bare amorphous HfO2, HfCl4 adsorbed on a full inhibitor layer of aniline (bound by aniline → C6H6N* + H*; 1.7 per nm²), 1.19 nm² cell, gas at 10 Pa by transition-state theory on HSE06-D3(BJ)//r²SCAN+rVV10 (remark: not checked against measurements; one patch of a glass that a learned potential made; with estimated vibrations) => log10 of the equilibrium fractional coverage by the intact molecule, ignoring reactions (250 °C) 0.0
clean TiN(100), Si2Cl6 adsorbed on a full inhibitor layer of aniline (bound by aniline → C6H6N* + ½ H2; 4.5 per nm²), less one molecule per cell,, 1.78 nm² supercell, gas pressure 10 Pa by transition-state theory on optB88-vdW//r²SCAN+rVV10 (remark: not checked against measurements; it binds more strongly between the inhibitors; rates may be too high at low temperature; with estimated vibrations) => log10 of the equilibrium fractional coverage by the intact molecule, ignoring reactions (400 °C) -8.4
bare W(110) slab, HfCl4 adsorbed on a full inhibitor layer of FC6H4NH2 (bound by FC6H4NH2 → C6H5NF* + ½ H2; 2.7 per nm²), less one molecule per cell,, 1.48 nm² supercell, gas pressure 10 Pa by transition-state theory on optB88-vdW//r²SCAN+rVV10 (remark: not checked against measurements; with estimated vibrations) => log10 of the equilibrium fractional coverage by the intact molecule, ignoring reactions (250 °C) 0.0
bare Ru(0001) slab, bis(acetylacetonato)dicarbonylruthenium adsorbed on a full inhibitor layer of butanethiol (bound by BuSH → C4H9S* + ½ H2; 5.7 per nm²), 1.57 nm² supercell, gas pressure 10 Pa by transition-state theory on r²SCAN+rVV10 (remark: not checked against measurements; with estimated vibrations) => log10 of the equilibrium fractional coverage by the intact molecule, ignoring reactions (250 °C) -9.8
OH-terminated amorphous Al<sub>2</sub>O<sub>3</sub> (7.2 OH nm⁻²), (cyclopentadienyl)indium adsorbed on a full inhibitor layer of (dimethylamino)trimethylsilane (bound by SiMe3(NMe2) + H* → SiC3H9* + C2H7N; 2.7 per nm²), 1.11 nm² supercell, gas pressure 10 Pa by transition-state theory on HSE06-D3(BJ)//r²SCAN+rVV10 (remark: not checked against measurements; one patch of a glass that a learned potential made; the slab has a lower form; with estimated vibrations) => log10 of the equilibrium fractional coverage by the intact molecule, ignoring reactions (250 °C) -6.6
bare Co(0001) slab, tricarbonyl(trimethylenemethane)ruthenium adsorbed on a full inhibitor layer of butanal (bound by butanal → C4H7O* + ½ H2; 6.1 per nm²), 1.47 nm² supercell, gas pressure 10 Pa by transition-state theory on rev-vdW-DF2//r²SCAN+rVV10 (remark: not checked against measurements; with estimated vibrations) => log10 of the equilibrium fractional coverage by the intact molecule, ignoring reactions (250 °C) -11.4
OH-terminated amorphous SiO<sub>2</sub> (4.1 OH nm⁻²), MoO2Cl2 adsorbed on a full inhibitor layer of (dimethylamino)dimethyl(octyl)silane (bound by SiMe2(nOct)(NMe2) + H* → SiC10H23* + C2H7N; 2.8 per nm²), less one molecule per cell,, 1.45 nm² supercell, gas pressure 10 Pa by transition-state theory on rev-vdW-DF2//r²SCAN+rVV10 (remark: not checked against measurements; one patch of a glass that a learned potential made; the reference layer relaxed to a lower form; the slab has a lower form; with estimated vibrations) => log10 of the equilibrium fractional coverage by the intact molecule, ignoring reactions (400 °C) -10.5
amorphous Si<sub>3</sub>N<sub>4</sub> surface with 4.3 F atoms and 4.3 NH groups per nm², tetrakis(ethylmethylamido)hafnium adsorbed, 1.16 nm² supercell, gas pressure 10 Pa by transition-state theory on ωB97M-V//r²SCAN+rVV10 (remark: not checked against measurements; crowded by its periodic images; one patch of a glass that a learned potential made; the slab has a lower form) => log10 of the equilibrium fractional coverage by the intact molecule, ignoring reactions (250 °C) -4.6
bare Mo(110) slab, MoO2Br2 adsorbed on a full inhibitor layer of butanethiol (bound by BuSH → C4H9S* + ½ H2; 5.9 per nm²), 1.54 nm² supercell, gas pressure 10 Pa by transition-state theory on r²SCAN+rVV10 (remark: not checked against measurements; it binds more strongly between the inhibitors; rates may be too high at low temperature; the adsorbed precursor is ionized, so this holds only at about one per cell; with estimated vibrations) => log10 of the equilibrium fractional coverage by the intact molecule, ignoring reactions (400 °C) -7.8
hydroxylated (0001) surface of hexagonal La<sub>2</sub>O<sub>3</sub> with 10.0 OH groups per nm², MoO2Cl2 adsorbed, 1.20 nm² supercell, gas pressure 10 Pa by transition-state theory on HSE06-D3(BJ)//r²SCAN+rVV10 (remark: not checked against measurements; includes a surface proton's move; the slab has a lower form; the surface has many forms, and lower ones may exist) => log10 of the equilibrium fractional coverage by the intact molecule, ignoring reactions (250 °C) 0.0
bare Cu(111) slab, HfCl4 adsorbed on a full inhibitor layer of diethyl disulfide (bound by Et2S2 → 2 C2H5S*; 2.7 per nm²), 1.48 nm² supercell, gas pressure 10 Pa by transition-state theory on r²SCAN+rVV10 (remark: not checked against measurements; with estimated vibrations) => log10 of the equilibrium fractional coverage by the intact molecule, ignoring reactions (250 °C) -5.7
hydroxylated monoclinic ZrO2(-111), with 4.5 bridging OH per nm², MoCl5 adsorbed on a full inhibitor layer of trimethoxy(propyl)silane (bound by Si(nPr)(OMe)3 + H* → SiC5H13O2* + CH4O; 2.3 per nm²), less one molecule per cell,, 1.33 nm² cell, gas at 10 Pa by transition-state theory on rev-vdW-DF2//r²SCAN+rVV10 (remark: not checked against measurements; with estimated vibrations) => log10 of the equilibrium fractional coverage by the intact molecule, ignoring reactions (400 °C) -5.1
wurtzite CoO(0001) with 5.7 bridging OH per nm² (a model of native cobalt oxide), HfCl4 adsorbed on a full inhibitor layer of butylphosphonic acid (bound by BuPO3H2 → PC4H10O3* + H*; 2.8 per nm²), 1.40 nm² supercell, gas pressure 10 Pa by transition-state theory on HSE06-D3(BJ)//r²SCAN+rVV10 (remark: not checked against measurements; it binds more strongly between the inhibitors; with estimated vibrations) => log10 of the equilibrium fractional coverage by the intact molecule, ignoring reactions (250 °C) 0.0
amorphous RuO<sub>2</sub> film on Ru(0001) bearing 3.8 OH/nm² (model of the native oxide on Ru), bis(ethylcyclopentadienyl)ruthenium adsorbed on a full inhibitor layer of butylphosphonic acid (bound by BuPO3H2 + OH* → PC4H10O3* + H2O; 3.8 per nm²), less one molecule per cell,, 1.57 nm² supercell, gas pressure 10 Pa by transition-state theory on rev-vdW-DF2//r²SCAN+rVV10 (remark: not checked against measurements; its electronic state is in doubt; one patch of a glass that a learned potential made; the reference layer relaxed to a lower form; with estimated vibrations) => log10 of the equilibrium fractional coverage by the intact molecule, ignoring reactions (250 °C) -7.7
amorphous WO3 with 4.1 OH per nm² (a model of tungsten's native oxide), carrying the product of Mo(PhEt)2 → Mo(PhEt)* + PhEt, H2 adsorbed, 1.46 nm² supercell, gas pressure 10 Pa by transition-state theory on rev-vdW-DF2//r²SCAN+rVV10 (remark: not checked against measurements; one patch of a glass that a learned potential made; the precursor's own reaction is doubtful) => log10 of the equilibrium fractional coverage by the intact molecule, ignoring reactions (250 °C) -7.8
amorphous MoO<sub>3</sub> with 4.1 OH/nm² (model of the native oxide on Mo), dimethylbis(methylcyclopentadienyl)hafnium adsorbed, 1.46 nm² supercell, gas pressure 10 Pa by transition-state theory on r²SCAN+rVV10 (remark: not checked against measurements; one patch of a glass that a learned potential made) => log10 of the equilibrium fractional coverage by the intact molecule, ignoring reactions (250 °C) -5.0